Q: What does DFT (PBEsol) give for a neutral zinc monovacancy (VZn) in Zn2CuNi (Pmmm) (32-atom cell)?
A: The average outward relaxation of the first-neighbor shell around the defect is -0.040 angstrom and the maximum host-atom displacement is 0.155 angstrom.

Q: What does r2SCAN meta-GGA give for a neutral platinum antisite on the palladium site (PtPd) in L10 PtPd (32-atom cell)?
A: The average outward relaxation of the first-neighbor shell around the defect is 0.002 angstrom and the maximum host-atom displacement is 0.011 angstrom.

Task: estimate the DFT (PBE) result for a neutral copper antisite on the indium site (CuIn) in delafossite copper indium oxide (under -2% of biaxial strain in the (0001) plane, 28-atom cell).
Answer: average outward relaxation of the first-neighbor shell around the defect -0.077 angstrom and maximum host-atom displacement 0.083 angstrom

Task: estimate the DFT (PBEsol) result for a neutral cadmium antisite on the tellurium site (CdTe) in Cd2TeSe (C222) (under -3.6% of biaxial strain in the (110) plane ({100} on the underlying cubic axes), 32-atom cell).
Answer: average outward relaxation of the first-neighbor shell around the defect -0.153 angstrom and maximum host-atom displacement 0.839 angstrom

Task: estimate the DFT (PBEsol) result for a neutral Bi vacancy in In2Bi (P63/mmc) (36-atom cell).
Answer: average outward relaxation of the first-neighbor shell around the defect -0.060 angstrom and maximum host-atom displacement 0.223 angstrom

Task: estimate the r2SCAN meta-GGA result for a neutral scandium monovacancy (VSc) in AlScY2N4 (R3m) (32-atom cell).
Answer: average outward relaxation of the first-neighbor shell around the defect 0.122 angstrom and maximum host-atom displacement 0.145 angstrom

Task: estimate the DFT (PBE) result for a neutral yttrium monovacancy (VY) in M'-yttrium tantalate (P2/c) (24-atom cell).
Answer: average outward relaxation of the first-neighbor shell around the defect 0.162 angstrom and maximum host-atom displacement 0.292 angstrom

Task: estimate the DFT (PBEsol) result for a neutral Ge vacancy (site 2 of 2) in Ge3As4 (P31c) (28-atom cell).
Answer: average outward relaxation of the first-neighbor shell around the defect -0.622 angstrom and maximum host-atom displacement 2.235 angstrom

Q: What does DFT (PBEsol) give for a neutral nitrogen monovacancy (VN) (site 3 of 3) in Zr2Hf3N5 (Immm) (30-atom cell)?
A: The average outward relaxation of the first-neighbor shell around the defect is 0.046 angstrom and the maximum host-atom displacement is 0.072 angstrom.

Q: What does DFT (PBE) give for a neutral silicon monovacancy (VSi) (site 3 of 6) in GeSi11 (P-4m2) (48-atom cell)?
A: The average outward relaxation of the first-neighbor shell around the defect is -0.114 angstrom and the maximum host-atom displacement is 0.141 angstrom.

Q: What does DFT (PBEsol) give for a neutral nitrogen antisite on the phosphorus site (NP) in B2NP (P3m1) (36-atom cell)?
A: The average outward relaxation of the first-neighbor shell around the defect is -0.215 angstrom and the maximum host-atom displacement is 0.229 angstrom.

Q: What does r2SCAN meta-GGA give for a neutral silicon monovacancy (VSi) in B27 titanium monosilicide (32-atom cell)?
A: The average outward relaxation of the first-neighbor shell around the defect is -0.015 angstrom and the maximum host-atom displacement is 0.119 angstrom.

Task: estimate the r²SCAN+D3(BJ) result for a neutral tellurium antisite on the tin site (TeSn) (next to 6 S) in Sn2S3Te (P3m1) (24-atom cell).
Answer: average outward relaxation of the first-neighbor shell around the defect 0.078 angstrom and maximum host-atom displacement 0.078 angstrom

Q: What does DFT (PBEsol) give for a neutral Li vacancy in KNaLi2Te2 (Pmma) (24-atom cell)?
A: The average outward relaxation of the first-neighbor shell around the defect is 0.031 angstrom and the maximum host-atom displacement is 0.149 angstrom.

Q: What does r2SCAN meta-GGA give for a neutral zinc monovacancy (VZn) (next to 4 S) in Zn3Mg3S5Se (P3m1) (36-atom cell)?
A: The average outward relaxation of the first-neighbor shell around the defect is 0.079 angstrom and the maximum host-atom displacement is 0.147 angstrom.

Q: What does DFT (PBE) give for a neutral barium monovacancy (VBa) in BaLi2Si (Pmmn) (32-atom cell)?
A: The average outward relaxation of the first-neighbor shell around the defect is -0.035 angstrom and the maximum host-atom displacement is 0.201 angstrom.

Q: What does r2SCAN meta-GGA give for a neutral N vacancy (next to 3 Si and 1 Sn) in ZrSnGeSi3N8 (R3m) (28-atom cell)?
A: The average outward relaxation of the first-neighbor shell around the defect is 0.061 angstrom and the maximum host-atom displacement is 0.205 angstrom.

Q: What does DFT (PBE) give for a neutral germanium monovacancy (VGe) (10-fold site) in MoGeSi (Pmn2_1) (24-atom cell)?
A: The average outward relaxation of the first-neighbor shell around the defect is -0.004 angstrom and the maximum host-atom displacement is 0.075 angstrom.

Task: estimate the DFT (PBE) result for a neutral aluminum monovacancy (VAl) (site 4 of 5) in Al7SrBaGe (P4mm) (30-atom cell).
Answer: average outward relaxation of the first-neighbor shell around the defect -0.199 angstrom and maximum host-atom displacement 0.249 angstrom

Task: estimate the DFT (PBEsol) result for a neutral iron antisite on the lithium site (FeLi) (next to 1 As, 4 Fe and 4 P) in Fe2Li2PAs (Cmm2) (under +1% of biaxial strain in the (110) plane, 24-atom cell).
Answer: average outward relaxation of the first-neighbor shell around the defect -0.018 angstrom and maximum host-atom displacement 0.070 angstrom

Task: estimate the DFT (PBEsol) result for a neutral silicon monovacancy (VSi) (site 3 of 8) in GeSi2 (Cm) (24-atom cell).
Answer: average outward relaxation of the first-neighbor shell around the defect -0.178 angstrom and maximum host-atom displacement 0.366 angstrom

Task: estimate the DFT (PBEsol) result for a neutral Ge-on-Si antisite in SnGe4Si (Imm2) (30-atom cell).
Answer: average outward relaxation of the first-neighbor shell around the defect 0.038 angstrom and maximum host-atom displacement 0.039 angstrom

Task: estimate the DFT (PBEsol) result for a neutral aluminum monovacancy (VAl) in aluminum nitride (under +1% of biaxial strain in the (0001) plane, 36-atom cell).
Answer: average outward relaxation of the first-neighbor shell around the defect 0.201 angstrom and maximum host-atom displacement 0.206 angstrom

Task: estimate the DFT (PBE) result for a neutral Ge vacancy (site 2 of 3) in Ge3Si7 (P1) (30-atom cell).
Answer: average outward relaxation of the first-neighbor shell around the defect -0.341 angstrom and maximum host-atom displacement 0.456 angstrom